With r2SCAN, we obtain for ordered Hf<sub>0.75</sub>Ti<sub>0.25</sub>O<sub>2</sub> in I-42m, No. 121 a net magnetic moment of 0.0 μB per atom.
Calculations on scheelite-type SrZnF<sub>4</sub> with r2SCAN yield a net magnetic moment of 0.0 μB per atom.
With r2SCAN+rVV10, we obtain for Ba<sub>2</sub>Pb in I4/mmm, No. 139 a net magnetic moment of 0.0 μB per atom.
Calculations on ThIrGe in Pnma, No. 62 with r2SCAN yield a net magnetic moment of 0.0 μB per atom.
Calculations on scandium metaphosphate in R32, No. 155 with r2SCAN yield a net magnetic moment of 0.0 μB per atom.
With PBEsol, we obtain for MgIn<sub>2</sub>Te in I4/mmm, No. 139 a net magnetic moment of 0.0 μB per atom.
With r2SCAN, we obtain for LiHo<sub>2</sub>Al in Fm-3m, No. 225 (remark: 4f moments left out) a net magnetic moment of 0.0 μB per atom.
With HSE06, we obtain for AgBiP<sub>2</sub>S<sub>6</sub> in C2, No. 5 a net magnetic moment of 0.0 μB per atom.
Calculations on NaRh<sub>2</sub>P<sub>2</sub> in I4/mmm, No. 139 with r2SCAN yield a net magnetic moment of 0.0 μB per atom.
With r2SCAN+rVV10, we obtain for BiZnF6 in P4/m a net magnetic moment of 0.0 μB per atom.
With r2SCAN+rVV10, we obtain for NaGaTeS in Cc, No. 9 a net magnetic moment of 0.0 μB per atom.
With r2SCAN, we obtain for Ba3Lu2O5Te in P4/mmm a net magnetic moment of 0.0 μB per atom.
Calculations on Ba<sub>2</sub>NF in I4<sub>1</sub>/amd, No. 141 with r2SCAN yield a net magnetic moment of 0.0 μB per atom.
With HSE06, we obtain for lithium hydroxide in P4/nmm, No. 129 a net magnetic moment of 0.0 μB per atom.
Calculations on ScCuGe in P-62m, No. 189 with r2SCAN+rVV10 yield a net magnetic moment of 0.0 μB per atom.
Calculations on AuRhS2 in R-3m with r2SCAN yield a net magnetic moment of 0.0 μB per atom.
With r2SCAN+rVV10, we obtain for BaIn<sub>2</sub>Te<sub>4</sub> in C222, No. 21 a net magnetic moment of 0.0 μB per atom.
With HSE06, we obtain for Li<sub>2</sub>MgH<sub>4</sub> in Fd-3m, No. 227 a net magnetic moment of 0.0 μB per atom.
With vdW-DF-cx, we obtain for bismuth antimonide in P4/mmm, No. 123 a net magnetic moment of 0.0 μB per atom.
Calculations on Y<sub>2</sub>WRuB<sub>4</sub> in P2<sub>1</sub>/m, No. 11 with r2SCAN yield a net magnetic moment of 0.0 μB per atom.
With r2SCAN, we obtain for Rh3Zn in I4/mmm a net magnetic moment of 0.0 μB per atom.
Calculations on Li<sub>4</sub>MoO<sub>5</sub> in P-1, No. 2 with HSE06 yield a net magnetic moment of 0.0 μB per atom.
Calculations on Na<sub>3</sub>TlF<sub>6</sub> in P2<sub>1</sub>/c, No. 14 with r2SCAN yield a net magnetic moment of 0.0 μB per atom.
With r2SCAN, we obtain for AcNi<sub>2</sub>As<sub>2</sub> in I4/mmm, No. 139 a net magnetic moment of 0.0 μB per atom.
Calculations on LiTiTe<sub>2</sub> in P-3m1, No. 164 with r2SCAN+rVV10 (remark: the magnetic order is undecided) yield a net magnetic moment of 0.2 μB per atom.
Calculations on TiPtGa in P6<sub>3</sub>/mmc, No. 194 with r2SCAN+rVV10 yield a net magnetic moment of 0.0 μB per atom.
Calculations on Hf<sub>2</sub>InB<sub>2</sub> in P6<sub>3</sub>/mmc, No. 194 with r2SCAN+rVV10 yield a net magnetic moment of 0.0 μB per atom.
With PBEsol, we obtain for Y<sub>3</sub>Rh<sub>2</sub>Ge<sub>3</sub> in Cmcm, No. 63 a net magnetic moment of 0.0 μB per atom.
Calculations on NbMo2C in I4/mmm with r2SCAN yield a net magnetic moment of 0.0 μB per atom.
Calculations on CaZnTi<sub>2</sub>O<sub>6</sub> in R3, No. 146 with r2SCAN yield a net magnetic moment of 0.0 μB per atom.
With r2SCAN, we obtain for Na<sub>6</sub>Te<sub>5</sub> in Imm2, No. 44 a net magnetic moment of 0.0 μB per atom.
Calculations on CaZrAs in I4/mmm, No. 139 with r2SCAN+rVV10 yield a net magnetic moment of 0.0 μB per atom.